DFT results

Formula & Symmetry & Functional & Remark & Calculated energy gap [eV] \\
\hline
Sc₂Nd₂BaO₇ & #136 & DFT-HSE06 & 4f levels left out & 5.19 \\
Ag24AuP7Te32 & P1 & DFT-HSE06 & - & 0.26 \\